First-principles data

compound  symmetry  case  method  remark  result
Zr2NiP  P21/m  +2.4% biaxial strain in the (001) plane  MACE-MPA-0 (machine-learned potential)  -  energy relative to the unstrained cell 14.44 meV/atom; mean in-plane stress, positive in tension 5.671 GPa
As5Ga6P  P3m1  -  DFT (PBEsol)  -  hole mass (harmonic mean over directions) 0.092 m_e; shear modulus (Hill average) 44.91 GPa; Young's modulus (Hill average) 111.6 GPa; elastic constant C11 139.7 GPa; elastic constant C12 42.74 GPa
AsS3Tl3  R3m  +2% biaxial strain in the (11-20) plane, other dimensions held  rSCAN  -  electron effective mass 0.38 electron masses
ordered Sn0.5Si0.5O2  Cmmm  on the lattice of SnGeO4  DFT (PBE)  -  bulk modulus 141 GPa
ordered InP0.75As0.25  Cm  -  DFT (PBEsol)  doubtful: the gap is so narrow that the bands may be inverted  electron effective mass 0.03 electron masses
Ag2AlCo  P3m1  -  PET-OMat-S (machine-learned potential)  -  formation energy 0.0 eV per atom
Ti7NiSi8  Pm  -  r2SCAN meta-GGA  -  calculated band gap 0.0 eV
TiMoH  Cm  -0.8% biaxial strain in the (100) plane  MACE-MPA-0 (machine-learned potential)  -  volume 12 Å³ per atom
O2PbSr  R-3m  at 4 GPa  DFT (PBE)  -  elastic constant C33 161.7 GPa; elastic constant C44 56.30 GPa
HfNPPb  -  two-dimensional structure, -1.5% biaxial strain in its plane  DFT (PBE)  -  density of states within about 0.2 eV of the Fermi level 0.473 states/eV per atom; mean in-plane stress, positive in tension -0.227 N/m
HfNi2Sn2Zr  R3m  +1% uniaxial strain along [0001]  DFT (PBE)  -  volume 19 Å³ per atom
MgHfHg6  P-6m2  -  r2SCAN meta-GGA  -  density of states within about 0.2 eV of the Fermi level 0.453 states/eV per atom